optB86b-vdW predicts that AlB12C2 [R-3m] has a density of states within about 0.4 eV of the Fermi energy of 0.135 states/eV per atom.
WC predicts that Ni3Co4Fe7 [P4/mmm] (-2.25% uniaxial strain along [001]) has a density of states within about 0.4 eV of the Fermi energy of 0.981 states/eV per atom, a spin polarisation in the vicinity of the Fermi level of -67.40 % and a largest atomic spin magnetic moment of 2.725 μ_B.
revPBE gives Ti3NbO8 [C2/m] (-2.4% uniaxial strain along [100]) (remark: doubtful) a density of states within about 0.4 eV of the Fermi energy of 0.364 states/eV per atom.
AM05 gives PtCrO2 [C2/m] a density of states within about 0.4 eV of the Fermi energy of 0.204 states/eV per atom and a largest atomic spin magnetic moment of 2.558 μ_B.